{"formula": "MgNi2IrO6", "sg": "R3", "xc": "hybrid DFT (HSE06)", "remark": "doubtful", "calculated widest gap near the Fermi level [eV]": 0.552, "calculated gap between filled and empty levels [eV]": 0.552, "largest spin moment on one atom [μB]": 1.585}
{"formula": "pyrite-type SnO2", "sg": "Pa-3", "case": "Mo substituting for Sn, 12.5% Mo", "xc": "r²SCAN+D3(BJ)", "net spin moment of the cell [μB]": 1.969, "largest spin moment on one atom [μB]": 1.294}
{"formula": "Hf2MoTi2S5Se5", "sg": "Cm, No. 8", "xc": "BEEF-vdW", "remark": "doubtful: it includes the strain energy of another functional's geometry", "energy of mixing from Hf3Ti2S5Se5 and Mo3Ti2S5Se5 in the Cm structure [meV/atom]": 35.16}
{"formula": "ZnGaNO", "sg": "Pmc21, No. 26", "case": "(010) slab, 16.7 Å film", "xc": "HLE17", "ionization energy [eV]": 6.65}
{"formula": "KNa2Sb", "case": "thin (110)-oriented layer, about 8 Å thick", "xc": "DFT (PBEsol)", "ionization energy [eV]": 3.35}
{"formula": "Zr2Se3Te", "sg": "Cc, No. 9", "xc": "rVV10", "formation energy [eV per atom]": -1.18}
{"formula": "Cd8SSeTe6", "sg": "Cm, No. 8", "case": "neutral missing cadmium atom (site 2 of 8), 32-atom cell", "xc": "mBEEF", "calculated widest gap near the Fermi level [eV]": 1.302, "calculated gap between filled and empty levels [eV]": 0.000}
{"formula": "Ti2STe3", "sg": "Pm, No. 6", "case": "isolated sheet, 1 layer", "xc": "HSE06+D3(BJ)", "remark": "doubtful", "work function [eV]": 4.83}
{"formula": "Y7Pd2Se2", "sg": "Imm2, No. 44", "case": "neutral missing yttrium atom (next to 2 Pd and 2 Se), 33-atom cell", "xc": "rev-vdW-DF2", "density of states within about 0.4 eV of the Fermi level [states/eV per atom]": 0.915}
{"formula": "CoPd", "sg": "P-6m2, No. 187", "case": "(11-20) slab, 6.6 Å film", "xc": "hybrid DFT (HSE06)", "remark": "doubtful: it includes the strain energy of another functional's geometry", "surface energy [J/m²]": 1.37}
{"formula": "B2 RhIn", "xc": "hybrid DFT (HSE06)", "density of states within about 0.4 eV of the Fermi level [states/eV per atom]": 0.403}
{"formula": "cubic CaSiO3 perovskite", "sg": "Pm-3m", "case": "Be substituting for Si, 1 in 7", "xc": "DFT (PBEsol)", "remark": "doubtful: the moment doesn't fit the electron count, so bands are partly filled on this k-mesh", "calculated widest gap near the Fermi level [eV]": 4.572, "calculated gap between filled and empty levels [eV]": 0.000}